Relaxed structures from a DFT study of these cases:
- a 2-atom Nb cluster on bare tetragonal W2N(001), of the β-Mo2N type
- a single Nb adatom on bare tetragonal W2N(001), of the β-Mo2N type
- a 3-atom Nb cluster on bare tetragonal W2N(001), of the β-Mo2N type
- a 4-atom Nb cluster on bare tetragonal W2N(001), of the β-Mo2N type
- a 5-atom Nb cluster on bare tetragonal W2N(001), of the β-Mo2N type
- a 6-atom Nb cluster on bare tetragonal W2N(001), of the β-Mo2N type

They can include metastable forms and reference structures, such as a clean host or a free molecule. Learned potentials proposed many of the starting structures, and made any amorphous part.

A slab (N32NbW64), relaxed in PBEsol with the first 48 atoms held:
97
Lattice="12.1025 0 0 0 12.1025 0 0 0 24.8" pbc="T T F"
W 3.026 0 2
W 9.077 0 2
W 0 3.026 2
W 6.051 3.026 2
W 3.026 6.051 2
W 9.077 6.051 2
W 0 9.077 2
W 6.051 9.077 2
N 4.538 1.513 2.143
N 10.59 1.513 2.143
N 1.513 4.538 2.143
N 7.564 4.538 2.143
N 4.538 7.564 2.143
N 10.59 7.564 2.143
N 1.513 10.59 2.143
N 7.564 10.59 2.143
W 0 0 2.286
W 6.051 0 2.286
W 3.026 3.026 2.286
W 9.077 3.026 2.286
W 0 6.051 2.286
W 6.051 6.051 2.286
W 3.026 9.077 2.286
W 9.077 9.077 2.286
W 1.513 1.513 3.96
W 7.564 1.513 3.96
W 4.538 4.538 3.96
W 10.59 4.538 3.96
W 1.513 7.564 3.96
W 7.564 7.564 3.96
W 4.538 10.59 3.96
W 10.59 10.59 3.96
N 3.026 0 4.103
N 9.077 0 4.103
N 0 3.026 4.103
N 6.051 3.026 4.103
N 3.026 6.051 4.103
N 9.077 6.051 4.103
N 0 9.077 4.103
N 6.051 9.077 4.103
W 4.538 1.513 4.246
W 10.59 1.513 4.246
W 1.513 4.538 4.246
W 7.564 4.538 4.246
W 4.538 7.564 4.246
W 10.59 7.564 4.246
W 1.513 10.59 4.246
W 7.564 10.59 4.246
W 12.091 0.007 6.137
N 1.506 1.52 6.068
N 7.561 1.507 6.064
W 3.018 3.037 6.136
W 9.084 3.014 6.136
N 4.542 4.544 6.064
N 10.597 4.531 6.068
W 0.012 6.044 6.137
W 6.072 6.053 6.121
N 1.518 7.568 6.064
N 7.567 7.562 6.058
W 3.026 9.097 6.116
W 9.076 9.057 6.116
N 4.536 10.592 6.058
N 10.584 10.586 6.064
W 6.031 12.101 6.121
W 3.013 0.015 6.321
W 9.11 0.032 6.31
W 0 3.026 6.333
W 6.051 3.026 6.312
W 2.994 6.019 6.31
W 9.09 6.037 6.321
W 0 9.077 6.312
W 6.051 9.077 6.321
W 4.537 1.535 7.978
W 10.578 1.503 7.984
W 1.524 4.548 7.984
W 7.566 4.516 7.978
W 4.554 7.588 8.049
W 10.607 7.566 7.977
W 1.495 10.588 7.977
W 7.549 10.566 8.049
W 1.533 1.492 8.065
W 7.588 1.545 8.063
W 4.516 4.507 8.063
W 10.57 4.56 8.065
W 1.475 7.537 8.063
W 7.515 7.599 8.116
W 4.587 10.554 8.116
W 10.628 10.618 8.062
N 6.043 0.085 8.265
N 9.104 3.026 8.35
N 6.06 5.967 8.265
N 2.944 9.086 8.257
N 9.159 9.068 8.256
N 0.004 0.028 8.352
N 2.999 3.025 8.35
N 12.099 6.024 8.352
Nb 6.051 9.077 9.67

A slab (N32NbW64), relaxed in PBEsol with the first 48 atoms held:
97
Lattice="12.1025 0 0 0 12.1025 0 0 0 24.8" pbc="T T F"
W 3.026 0 2
W 9.077 0 2
W 0 3.026 2
W 6.051 3.026 2
W 3.026 6.051 2
W 9.077 6.051 2
W 0 9.077 2
W 6.051 9.077 2
N 4.538 1.513 2.143
N 10.59 1.513 2.143
N 1.513 4.538 2.143
N 7.564 4.538 2.143
N 4.538 7.564 2.143
N 10.59 7.564 2.143
N 1.513 10.59 2.143
N 7.564 10.59 2.143
W 0 0 2.286
W 6.051 0 2.286
W 3.026 3.026 2.286
W 9.077 3.026 2.286
W 0 6.051 2.286
W 6.051 6.051 2.286
W 3.026 9.077 2.286
W 9.077 9.077 2.286
W 1.513 1.513 3.96
W 7.564 1.513 3.96
W 4.538 4.538 3.96
W 10.59 4.538 3.96
W 1.513 7.564 3.96
W 7.564 7.564 3.96
W 4.538 10.59 3.96
W 10.59 10.59 3.96
N 3.026 0 4.103
N 9.077 0 4.103
N 0 3.026 4.103
N 6.051 3.026 4.103
N 3.026 6.051 4.103
N 9.077 6.051 4.103
N 0 9.077 4.103
N 6.051 9.077 4.103
W 4.538 1.513 4.246
W 10.59 1.513 4.246
W 1.513 4.538 4.246
W 7.564 4.538 4.246
W 4.538 7.564 4.246
W 10.59 7.564 4.246
W 1.513 10.59 4.246
W 7.564 10.59 4.246
W 6.046 0.009 6.133
N 1.522 1.504 6.068
N 7.567 1.517 6.064
W 3.035 3.02 6.133
W 9.094 3.029 6.117
N 4.543 4.541 6.064
N 10.591 4.537 6.058
W 12.099 6.034 6.118
W 6.055 6.068 6.118
N 1.508 7.561 6.064
N 7.563 7.565 6.058
W 3.016 9.082 6.132
W 9.06 9.073 6.116
N 4.53 10.598 6.068
N 10.586 10.585 6.064
W 0.005 12.093 6.133
W 3.026 0 6.334
W 9.077 0 6.312
W 0.015 3.01 6.324
W 6.019 2.994 6.31
W 3.026 6.051 6.312
W 9.077 6.051 6.327
W 0.032 9.109 6.31
W 6.036 9.092 6.324
W 4.55 1.525 7.978
W 10.588 1.491 7.974
W 1.536 4.539 7.974
W 7.583 4.555 8.044
W 10.571 7.548 8.042
W 4.516 7.563 7.974
W 1.501 10.577 7.978
W 7.566 10.612 7.974
W 1.492 1.534 8.063
W 7.54 1.479 8.063
W 4.506 4.515 8.063
W 10.558 4.574 8.114
W 7.596 7.529 8.113
W 1.546 7.587 8.063
W 4.56 10.569 8.063
W 10.613 10.624 8.063
N 0.027 0.001 8.347
N 9.087 2.942 8.259
N 3.025 2.998 8.347
N 0.085 6.041 8.261
N 5.967 6.061 8.261
N 3.027 9.104 8.346
N 9.067 9.161 8.259
N 6.024 12.101 8.347
Nb 9.078 6.052 9.652

A slab (N32NbW64), relaxed in PBEsol with the first 48 atoms held:
97
Lattice="12.1025 0 0 0 12.1025 0 0 0 24.8" pbc="T T F"
W 3.026 0 2
W 9.077 0 2
W 0 3.026 2
W 6.051 3.026 2
W 3.026 6.051 2
W 9.077 6.051 2
W 0 9.077 2
W 6.051 9.077 2
N 4.538 1.513 2.143
N 10.59 1.513 2.143
N 1.513 4.538 2.143
N 7.564 4.538 2.143
N 4.538 7.564 2.143
N 10.59 7.564 2.143
N 1.513 10.59 2.143
N 7.564 10.59 2.143
W 0 0 2.286
W 6.051 0 2.286
W 3.026 3.026 2.286
W 9.077 3.026 2.286
W 0 6.051 2.286
W 6.051 6.051 2.286
W 3.026 9.077 2.286
W 9.077 9.077 2.286
W 1.513 1.513 3.96
W 7.564 1.513 3.96
W 4.538 4.538 3.96
W 10.59 4.538 3.96
W 1.513 7.564 3.96
W 7.564 7.564 3.96
W 4.538 10.59 3.96
W 10.59 10.59 3.96
N 3.026 0 4.103
N 9.077 0 4.103
N 0 3.026 4.103
N 6.051 3.026 4.103
N 3.026 6.051 4.103
N 9.077 6.051 4.103
N 0 9.077 4.103
N 6.051 9.077 4.103
W 4.538 1.513 4.246
W 10.59 1.513 4.246
W 1.513 4.538 4.246
W 7.564 4.538 4.246
W 4.538 7.564 4.246
W 10.59 7.564 4.246
W 1.513 10.59 4.246
W 7.564 10.59 4.246
W 6.057 0.005 6.116
W 12.061 0.05 6.072
N 1.51 1.509 6.058
N 7.567 1.518 6.062
W 3.026 3.023 6.127
W 9.064 3.022 6.123
N 4.532 4.532 6.061
N 10.592 4.54 6.067
W 6.066 6.021 6.108
W 12.091 6.032 6.12
N 1.553 7.59 6.079
N 7.557 7.553 6.061
W 9.075 9.084 6.128
N 4.55 10.594 6.088
N 10.592 10.585 6.057
W 3.081 0.023 6.328
W 6.044 3.022 6.328
W 12.087 3.012 6.319
W 2.993 6.043 6.327
W 9.062 6.032 6.316
W 12.088 9.017 6.314
W 3.061 9.07 6.267
W 6.09 9.087 6.323
W 9.082 12.1 6.319
W 1.47 10.623 7.943
W 4.54 1.522 7.979
W 10.589 1.504 7.975
W 1.514 4.509 7.969
W 7.562 4.54 7.974
W 10.577 7.547 7.966
W 4.586 7.634 8.023
W 7.602 10.606 7.963
W 1.512 1.507 8.056
W 7.583 1.515 8.061
W 10.557 4.502 8.065
W 4.542 4.565 8.058
W 1.369 7.429 8.103
W 7.604 7.539 8.056
W 4.625 10.581 8.146
W 10.605 10.576 8.054
N 6.076 0.023 8.308
N 12.065 0.037 8.293
N 3.033 3.026 8.326
N 9.061 3.014 8.331
N 6.072 6.043 8.314
N 9.085 9.077 8.326
N 12.023 5.952 8.368
N 4.474 9.048 9.412
Nb 2.548 9.152 9.685

A slab (N32NbW64, net moment 1 μB), relaxed in r2SCAN+rVV10 with the first 48 atoms held:
97
Lattice="12.1025 0 0 0 12.1025 0 0 0 24.8" pbc="T T F"
W 3.026 0 2
W 9.077 0 2
W 0 3.026 2
W 6.051 3.026 2
W 3.026 6.051 2
W 9.077 6.051 2
W 0 9.077 2
W 6.051 9.077 2
N 4.538 1.513 2.143
N 10.59 1.513 2.143
N 1.513 4.538 2.143
N 7.564 4.538 2.143
N 4.538 7.564 2.143
N 10.59 7.564 2.143
N 1.513 10.59 2.143
N 7.564 10.59 2.143
W 0 0 2.286
W 6.051 0 2.286
W 3.026 3.026 2.286
W 9.077 3.026 2.286
W 0 6.051 2.286
W 6.051 6.051 2.286
W 3.026 9.077 2.286
W 9.077 9.077 2.286
W 1.513 1.513 3.96
W 7.564 1.513 3.96
W 4.538 4.538 3.96
W 10.59 4.538 3.96
W 1.513 7.564 3.96
W 7.564 7.564 3.96
W 4.538 10.59 3.96
W 10.59 10.59 3.96
N 3.026 0 4.103
N 9.077 0 4.103
N 0 3.026 4.103
N 6.051 3.026 4.103
N 3.026 6.051 4.103
N 9.077 6.051 4.103
N 0 9.077 4.103
N 6.051 9.077 4.103
W 4.538 1.513 4.246
W 10.59 1.513 4.246
W 1.513 4.538 4.246
W 7.564 4.538 4.246
W 4.538 7.564 4.246
W 10.59 7.564 4.246
W 1.513 10.59 4.246
W 7.564 10.59 4.246
W 6.047 0.012 6.141
N 1.523 1.503 6.076
N 7.57 1.52 6.068
W 3.037 3.021 6.141
W 9.097 3.03 6.108
N 4.546 4.545 6.068
N 10.595 4.532 6.062
W 12.098 6.031 6.11
W 6.056 6.071 6.11
N 1.506 7.558 6.068
N 7.558 7.57 6.061
W 3.014 9.082 6.141
W 9.057 9.072 6.108
N 4.529 10.6 6.076
N 10.583 10.582 6.068
W 0.005 12.091 6.141
W 9.077 0 6.328
W 0.018 3.008 6.343
W 6.008 2.982 6.326
W 3.026 6.051 6.329
W 9.077 6.051 6.338
W 0.043 9.12 6.326
W 6.033 9.094 6.343
W 3.026 0 6.355
W 4.55 1.525 7.984
W 10.581 1.496 7.977
W 1.531 4.546 7.977
W 4.521 7.557 7.977
W 1.501 10.577 7.984
W 7.572 10.607 7.977
W 1.485 1.541 8.079
W 7.526 1.471 8.075
W 4.498 4.502 8.075
W 7.592 4.564 8.055
W 10.538 4.595 8.133
W 7.617 7.509 8.133
W 10.562 7.539 8.054
W 1.553 7.6 8.075
W 4.566 10.562 8.079
W 10.627 10.631 8.075
N 9.085 2.94 8.256
N 0.086 6.044 8.26
N 5.965 6.059 8.259
N 9.069 9.163 8.257
N 0.033 0.007 8.38
N 3.019 2.993 8.38
N 3.032 9.109 8.379
N 6.018 12.095 8.38
Nb 9.077 6.052 9.735

A slab (N32NbW64), relaxed in RPBE with the first 48 atoms held:
97
Lattice="12.1025 0 0 0 12.1025 0 0 0 24.8" pbc="T T F"
W 3.026 0 2
W 9.077 0 2
W 0 3.026 2
W 6.051 3.026 2
W 3.026 6.051 2
W 9.077 6.051 2
W 0 9.077 2
W 6.051 9.077 2
N 4.538 1.513 2.143
N 10.59 1.513 2.143
N 1.513 4.538 2.143
N 7.564 4.538 2.143
N 4.538 7.564 2.143
N 10.59 7.564 2.143
N 1.513 10.59 2.143
N 7.564 10.59 2.143
W 0 0 2.286
W 6.051 0 2.286
W 3.026 3.026 2.286
W 9.077 3.026 2.286
W 0 6.051 2.286
W 6.051 6.051 2.286
W 3.026 9.077 2.286
W 9.077 9.077 2.286
W 1.513 1.513 3.96
W 7.564 1.513 3.96
W 4.538 4.538 3.96
W 10.59 4.538 3.96
W 1.513 7.564 3.96
W 7.564 7.564 3.96
W 4.538 10.59 3.96
W 10.59 10.59 3.96
N 3.026 0 4.103
N 9.077 0 4.103
N 0 3.026 4.103
N 6.051 3.026 4.103
N 3.026 6.051 4.103
N 9.077 6.051 4.103
N 0 9.077 4.103
N 6.051 9.077 4.103
W 4.538 1.513 4.246
W 10.59 1.513 4.246
W 1.513 4.538 4.246
W 7.564 4.538 4.246
W 4.538 7.564 4.246
W 10.59 7.564 4.246
W 1.513 10.59 4.246
W 7.564 10.59 4.246
N 1.52 1.506 6.132
N 7.569 1.517 6.127
N 4.543 4.544 6.128
N 10.594 4.534 6.118
N 1.509 7.559 6.128
N 7.56 7.569 6.118
N 4.532 10.597 6.132
N 10.584 10.586 6.127
W 6.051 0.006 6.209
W 3.031 3.025 6.21
W 9.097 3.033 6.202
W 12.095 6.031 6.203
W 6.059 6.071 6.203
W 3.02 9.078 6.21
W 9.057 9.069 6.202
W 0.001 12.097 6.21
W 3.026 0 6.42
W 9.077 0 6.4
W 0.017 3.009 6.416
W 6.021 2.996 6.391
W 3.026 6.051 6.4
W 9.077 6.051 6.397
W 0.03 9.107 6.391
W 6.034 9.094 6.416
W 4.552 1.526 8.09
W 10.59 1.493 8.091
W 1.533 4.537 8.091
W 4.519 7.565 8.091
W 1.5 10.576 8.09
W 7.563 10.61 8.091
W 1.494 1.531 8.17
W 7.531 1.485 8.167
W 4.511 4.506 8.167
W 7.6 4.574 8.173
W 10.533 4.597 8.234
W 7.622 7.506 8.234
W 10.555 7.53 8.172
W 1.54 7.597 8.167
W 4.557 10.571 8.17
W 10.623 10.617 8.167
N 9.087 2.939 8.409
N 0.087 6.042 8.411
N 5.964 6.061 8.41
N 9.067 9.164 8.41
N 0.031 0 8.508
N 6.021 0 8.508
N 3.026 2.995 8.508
N 3.025 9.107 8.508
Nb 9.077 6.051 9.902

A slab (N32Nb2W64), relaxed in PBEsol with the first 48 atoms held:
98
Lattice="12.1025 0 0 0 12.1025 0 0 0 24.8" pbc="T T F"
W 3.026 0 2
W 9.077 0 2
W 0 3.026 2
W 6.051 3.026 2
W 3.026 6.051 2
W 9.077 6.051 2
W 0 9.077 2
W 6.051 9.077 2
N 4.538 1.513 2.143
N 10.59 1.513 2.143
N 1.513 4.538 2.143
N 7.564 4.538 2.143
N 4.538 7.564 2.143
N 10.59 7.564 2.143
N 1.513 10.59 2.143
N 7.564 10.59 2.143
W 0 0 2.286
W 6.051 0 2.286
W 3.026 3.026 2.286
W 9.077 3.026 2.286
W 0 6.051 2.286
W 6.051 6.051 2.286
W 3.026 9.077 2.286
W 9.077 9.077 2.286
W 1.513 1.513 3.96
W 7.564 1.513 3.96
W 4.538 4.538 3.96
W 10.59 4.538 3.96
W 1.513 7.564 3.96
W 7.564 7.564 3.96
W 4.538 10.59 3.96
W 10.59 10.59 3.96
N 3.026 0 4.103
N 9.077 0 4.103
N 0 3.026 4.103
N 6.051 3.026 4.103
N 3.026 6.051 4.103
N 9.077 6.051 4.103
N 0 9.077 4.103
N 6.051 9.077 4.103
W 4.538 1.513 4.246
W 10.59 1.513 4.246
W 1.513 4.538 4.246
W 7.564 4.538 4.246
W 4.538 7.564 4.246
W 10.59 7.564 4.246
W 1.513 10.59 4.246
W 7.564 10.59 4.246
W 12.09 0.031 6.056
N 1.522 1.502 6.072
N 7.571 1.515 6.055
W 3.026 3.017 6.118
W 9.034 3.099 6.061
N 4.54 4.532 6.064
N 10.593 4.541 6.057
W 6.044 6.055 6.125
W 12.073 6.051 6.117
N 1.517 7.557 6.066
N 7.566 7.568 6.068
W 3.047 9.047 6.138
W 9.083 9.087 6.15
N 4.555 10.573 6.067
N 10.604 10.593 6.085
W 6.062 12.092 6.133
W 0.04 3.023 6.322
W 6.059 3.02 6.312
W 3.053 6.064 6.316
W 9.068 6.062 6.323
W 12.077 9.04 6.324
W 6.055 9.067 6.331
W 9.023 12.023 6.301
W 3.051 12.077 6.312
W 4.551 1.495 7.973
W 10.49 1.56 8.032
W 7.542 4.544 7.978
W 4.55 7.534 7.983
W 10.604 7.563 7.994
W 1.557 10.543 7.958
W 7.573 10.594 7.994
W 1.626 1.549 8.141
W 7.562 1.474 8.052
W 10.635 4.423 8.108
W 1.474 4.515 8.056
W 4.578 4.54 8.063
W 7.588 7.541 8.065
W 1.548 7.577 8.064
W 10.513 10.536 8.123
W 4.519 10.588 8.062
N 0.102 11.983 8.096
N 8.986 3.06 8.246
N 3.127 3.05 8.294
N 6.059 6.066 8.345
N 12.085 6.098 8.263
N 6.052 12.078 8.335
N 3.08 9.03 8.359
N 9.041 9.044 8.386
Nb 0.124 2.985 9.825
Nb 11.666 0.496 9.96

A slab (N32Nb2W64), relaxed in PBEsol with the first 48 atoms held:
98
Lattice="12.1025 0 0 0 12.1025 0 0 0 24.8" pbc="T T F"
W 3.026 0 2
W 9.077 0 2
W 0 3.026 2
W 6.051 3.026 2
W 3.026 6.051 2
W 9.077 6.051 2
W 0 9.077 2
W 6.051 9.077 2
N 4.538 1.513 2.143
N 10.59 1.513 2.143
N 1.513 4.538 2.143
N 7.564 4.538 2.143
N 4.538 7.564 2.143
N 10.59 7.564 2.143
N 1.513 10.59 2.143
N 7.564 10.59 2.143
W 0 0 2.286
W 6.051 0 2.286
W 3.026 3.026 2.286
W 9.077 3.026 2.286
W 0 6.051 2.286
W 6.051 6.051 2.286
W 3.026 9.077 2.286
W 9.077 9.077 2.286
W 1.513 1.513 3.96
W 7.564 1.513 3.96
W 4.538 4.538 3.96
W 10.59 4.538 3.96
W 1.513 7.564 3.96
W 7.564 7.564 3.96
W 4.538 10.59 3.96
W 10.59 10.59 3.96
N 3.026 0 4.103
N 9.077 0 4.103
N 0 3.026 4.103
N 6.051 3.026 4.103
N 3.026 6.051 4.103
N 9.077 6.051 4.103
N 0 9.077 4.103
N 6.051 9.077 4.103
W 4.538 1.513 4.246
W 10.59 1.513 4.246
W 1.513 4.538 4.246
W 7.564 4.538 4.246
W 4.538 7.564 4.246
W 10.59 7.564 4.246
W 1.513 10.59 4.246
W 7.564 10.59 4.246
W 3.013 9.078 6.014
W 6.09 0.014 6.106
W 12.079 0.011 6.113
N 1.504 1.519 6.061
N 7.574 1.519 6.065
W 3.008 3.034 6.121
W 9.093 3.021 6.115
N 4.539 4.546 6.056
N 10.592 4.537 6.069
W 6.107 6.037 6.106
W 12.088 6.044 6.15
N 1.505 7.561 6.077
N 7.554 7.577 6.057
W 9.069 9.055 6.108
N 4.534 10.588 6.1
N 10.587 10.587 6.058
W 3.027 0.009 6.304
W 9.108 0.025 6.322
W 12.088 2.998 6.33
W 6.079 3.068 6.305
W 2.928 5.976 6.289
W 9.065 6.028 6.323
W 12.048 9.016 6.307
W 6.048 9.119 6.37
W 10.593 1.497 7.988
W 4.53 1.605 7.952
W 1.524 4.511 7.985
W 7.568 4.514 7.986
W 4.508 4.581 8.048
W 4.472 7.529 8.041
W 10.563 7.565 7.991
N 2.843 8.817 8.032
W 1.592 10.552 8.01
W 1.526 1.436 8.055
W 7.601 1.582 8.06
W 10.552 4.516 8.063
W 1.324 7.404 8.102
W 7.485 7.596 8.107
W 7.599 10.556 8.058
W 10.631 10.601 8.055
W 4.712 10.927 8.156
N 6.167 0.182 8.335
N 3.001 3.031 8.321
N 6.092 5.967 8.275
N 9.127 9.062 8.265
N 0.004 12.094 8.328
N 9.107 3.018 8.351
N 11.995 5.933 8.405
Nb 5.858 8.994 9.703
Nb 3.321 9.543 9.853

A slab (N32Nb2W64), relaxed in PBEsol with the first 48 atoms held:
98
Lattice="12.1025 0 0 0 12.1025 0 0 0 24.8" pbc="T T F"
W 3.026 0 2
W 9.077 0 2
W 0 3.026 2
W 6.051 3.026 2
W 3.026 6.051 2
W 9.077 6.051 2
W 0 9.077 2
W 6.051 9.077 2
N 4.538 1.513 2.143
N 10.59 1.513 2.143
N 1.513 4.538 2.143
N 7.564 4.538 2.143
N 4.538 7.564 2.143
N 10.59 7.564 2.143
N 1.513 10.59 2.143
N 7.564 10.59 2.143
W 0 0 2.286
W 6.051 0 2.286
W 3.026 3.026 2.286
W 9.077 3.026 2.286
W 0 6.051 2.286
W 6.051 6.051 2.286
W 3.026 9.077 2.286
W 9.077 9.077 2.286
W 1.513 1.513 3.96
W 7.564 1.513 3.96
W 4.538 4.538 3.96
W 10.59 4.538 3.96
W 1.513 7.564 3.96
W 7.564 7.564 3.96
W 4.538 10.59 3.96
W 10.59 10.59 3.96
N 3.026 0 4.103
N 9.077 0 4.103
N 0 3.026 4.103
N 6.051 3.026 4.103
N 3.026 6.051 4.103
N 9.077 6.051 4.103
N 0 9.077 4.103
N 6.051 9.077 4.103
W 4.538 1.513 4.246
W 10.59 1.513 4.246
W 1.513 4.538 4.246
W 7.564 4.538 4.246
W 4.538 7.564 4.246
W 10.59 7.564 4.246
W 1.513 10.59 4.246
W 7.564 10.59 4.246
W 9.002 9.131 6.044
W 6.049 0.008 6.119
N 1.529 1.494 6.065
N 7.57 1.514 6.056
W 3.067 2.989 6.122
W 9.096 3.025 6.088
N 4.546 4.535 6.063
N 10.601 4.527 6.067
W 12.078 6.043 6.127
W 6.052 6.082 6.127
N 1.505 7.54 6.084
N 7.562 7.565 6.055
W 3.013 9.063 6.141
N 4.531 10.589 6.065
N 10.583 10.591 6.056
W 0.004 12.096 6.138
W 9.083 0.007 6.311
W 0.029 2.998 6.318
W 6.04 2.998 6.307
W 9.092 6.037 6.33
W 3.06 6.074 6.323
W 0.054 9.115 6.308
W 6.024 9.086 6.324
W 3.031 12.093 6.328
W 4.571 1.496 7.974
W 10.595 1.523 7.973
W 1.637 4.441 7.955
W 7.616 4.548 8.044
W 4.522 7.555 7.993
W 10.463 7.739 8.03
W 1.511 10.563 7.987
W 7.549 10.616 7.967
W 1.504 1.517 8.059
W 7.543 1.472 8.055
W 4.551 4.521 8.058
W 7.592 7.504 8.102
W 1.521 7.649 8.126
W 4.553 10.57 8.061
W 10.636 10.634 8.054
N 9.07 2.941 8.242
W 10.582 4.523 8.156
N 0.219 5.84 8.193
N 9.003 9.198 8.231
N 0.029 0.007 8.341
N 5.995 6.062 8.288
N 3.112 2.94 8.358
N 3.046 9.103 8.374
N 6.033 12.092 8.35
Nb 9.087 5.928 9.777
Nb 11.621 6.643 9.921

A slab (N32Nb2W64), relaxed in PBEsol with the first 48 atoms held:
98
Lattice="12.1025 0 0 0 12.1025 0 0 0 24.8" pbc="T T F"
W 3.026 0 2
W 9.077 0 2
W 0 3.026 2
W 6.051 3.026 2
W 3.026 6.051 2
W 9.077 6.051 2
W 0 9.077 2
W 6.051 9.077 2
N 4.538 1.513 2.143
N 10.59 1.513 2.143
N 1.513 4.538 2.143
N 7.564 4.538 2.143
N 4.538 7.564 2.143
N 10.59 7.564 2.143
N 1.513 10.59 2.143
N 7.564 10.59 2.143
W 0 0 2.286
W 6.051 0 2.286
W 3.026 3.026 2.286
W 9.077 3.026 2.286
W 0 6.051 2.286
W 6.051 6.051 2.286
W 3.026 9.077 2.286
W 9.077 9.077 2.286
W 1.513 1.513 3.96
W 7.564 1.513 3.96
W 4.538 4.538 3.96
W 10.59 4.538 3.96
W 1.513 7.564 3.96
W 7.564 7.564 3.96
W 4.538 10.59 3.96
W 10.59 10.59 3.96
N 3.026 0 4.103
N 9.077 0 4.103
N 0 3.026 4.103
N 6.051 3.026 4.103
N 3.026 6.051 4.103
N 9.077 6.051 4.103
N 0 9.077 4.103
N 6.051 9.077 4.103
W 4.538 1.513 4.246
W 10.59 1.513 4.246
W 1.513 4.538 4.246
W 7.564 4.538 4.246
W 4.538 7.564 4.246
W 10.59 7.564 4.246
W 1.513 10.59 4.246
W 7.564 10.59 4.246
W 9.093 9.075 5.996
W 6.001 0.005 6.104
N 1.51 1.514 6.068
N 7.565 1.508 6.057
W 3.008 3.031 6.108
W 9.092 3.021 6.122
N 4.53 4.533 6.065
N 10.6 4.536 6.061
W 0.02 6.042 6.104
W 6.017 6.038 6.109
N 1.515 7.572 6.056
N 7.572 7.572 6.108
W 3.034 9.102 6.113
N 4.554 10.575 6.056
N 10.597 10.593 6.079
W 0.014 0.003 6.151
W 3.032 0.022 6.325
W 9.169 0.075 6.291
W 6.025 2.987 6.304
W 0.012 3.051 6.33
W 2.992 6.024 6.323
W 9.07 6.039 6.307
W 0.053 9.137 6.306
W 6.048 9.029 6.382
W 4.536 1.537 7.984
W 7.593 1.475 8.049
W 10.581 1.538 7.981
W 7.567 4.444 7.954
W 1.508 4.558 7.984
W 10.511 7.605 8.006
N 9.253 9.33 8.014
W 1.536 10.593 7.993
W 7.637 10.624 8.041
W 1.547 1.534 8.062
W 4.498 4.468 8.059
W 10.568 4.606 8.054
W 1.47 7.553 8.053
W 4.502 7.593 8.061
W 4.598 10.568 8.108
W 10.77 10.747 8.105
W 7.387 7.224 8.166
N 6.009 0.087 8.271
N 2.993 3.031 8.345
N 9.101 3.019 8.325
N 5.934 5.866 8.341
N 12.095 6.055 8.316
N 2.968 9.09 8.27
N 0.104 0.116 8.407
Nb 6.223 9.17 9.673
Nb 8.8 8.603 9.845

A slab (N32Nb2W64), relaxed in PBEsol with the first 48 atoms held:
98
Lattice="12.1025 0 0 0 12.1025 0 0 0 24.8" pbc="T T F"
W 3.026 0 2
W 9.077 0 2
W 0 3.026 2
W 6.051 3.026 2
W 3.026 6.051 2
W 9.077 6.051 2
W 0 9.077 2
W 6.051 9.077 2
N 4.538 1.513 2.143
N 10.59 1.513 2.143
N 1.513 4.538 2.143
N 7.564 4.538 2.143
N 4.538 7.564 2.143
N 10.59 7.564 2.143
N 1.513 10.59 2.143
N 7.564 10.59 2.143
W 0 0 2.286
W 6.051 0 2.286
W 3.026 3.026 2.286
W 9.077 3.026 2.286
W 0 6.051 2.286
W 6.051 6.051 2.286
W 3.026 9.077 2.286
W 9.077 9.077 2.286
W 1.513 1.513 3.96
W 7.564 1.513 3.96
W 4.538 4.538 3.96
W 10.59 4.538 3.96
W 1.513 7.564 3.96
W 7.564 7.564 3.96
W 4.538 10.59 3.96
W 10.59 10.59 3.96
N 3.026 0 4.103
N 9.077 0 4.103
N 0 3.026 4.103
N 6.051 3.026 4.103
N 3.026 6.051 4.103
N 9.077 6.051 4.103
N 0 9.077 4.103
N 6.051 9.077 4.103
W 4.538 1.513 4.246
W 10.59 1.513 4.246
W 1.513 4.538 4.246
W 7.564 4.538 4.246
W 4.538 7.564 4.246
W 10.59 7.564 4.246
W 1.513 10.59 4.246
W 7.564 10.59 4.246
N 7.569 7.561 6.047
N 10.599 10.597 6.048
N 1.528 1.506 6.056
N 7.568 1.511 6.084
W 3.038 3.013 6.118
N 4.547 4.54 6.058
N 10.582 4.508 6.077
W 0.016 6.055 6.106
W 6.016 6.107 6.087
N 1.515 7.559 6.059
W 3.021 9.093 6.117
W 9.047 9.076 6.088
N 4.53 10.593 6.059
W 0.032 12.085 6.105
W 6.043 12.101 6.119
W 3.029 0.004 6.333
W 0.017 3.032 6.321
W 6.02 2.951 6.322
W 9.097 3.01 6.286
W 9.118 6.042 6.32
W 3.041 6.06 6.306
W 0.047 9.114 6.298
W 6.042 9.092 6.312
W 9.056 12.054 6.31
W 10.511 1.449 8.026
W 4.543 1.521 7.982
W 1.556 4.526 7.961
W 7.524 4.59 7.982
W 4.516 7.577 7.969
W 10.558 7.584 8.028
W 7.556 10.543 7.965
W 1.508 10.58 7.974
W 10.645 10.567 8.042
W 7.546 1.388 8.131
W 1.47 1.534 8.051
W 4.54 4.525 8.052
W 10.731 4.662 8.138
W 7.549 7.449 8.099
W 1.572 7.599 8.055
W 4.555 10.559 8.055
N 9.054 9.125 8.235
N 3.033 2.998 8.326
N 0.17 6.1 8.286
N 5.943 6.085 8.289
N 3.035 9.111 8.346
N 0.022 12.089 8.323
N 6.008 12.067 8.337
N 9.09 1.517 9.412
Nb 9.002 3.43 9.747
Nb 9.258 6.177 9.753
